Computed values

Crystal  Case  Theory  Remark  Lower limit of log10 of the uptake rate on Ru(0001) over that on bare Al2O3 (150 °C)  Lower limit of log10 of the uptake rate on Ru(0001) over that on bare Al2O3 (250 °C)  Lower limit of log10 of the uptake rate on Ru(0001) over that on bare Al2O3 (350 °C)  Upper limit of log10 of the uptake rate on Ru(0001) over that on bare Al2O3 (150 °C)  Upper limit of log10 of the uptake rate on Ru(0001) over that on bare Al2O3 (250 °C)  Upper limit of log10 of the uptake rate on Ru(0001) over that on bare Al2O3 (350 °C)
bare Ru(0001) versus bare amorphous Al2O3  initial uptake of bis(ethylcyclopentadienyl)ruthenium with no inhibitor, at 10 Pa precursor  transition-state theory on rev-vdW-DF2//r2SCAN+rVV10 (no better than guessing on published processes)  this method missed its lab check on sticking probabilities; first steps on ideal surfaces, not a film's selectivity; one patch of a glass that a learned potential made; the limits are for a further step that takes 1 s or no time; this approach missed its lab check on selectivity; uptake on Ru(0001) may be too high; uptake on bare Al2O3 may be too high  0.0  12.1  10.9  21.8  21.0  20.5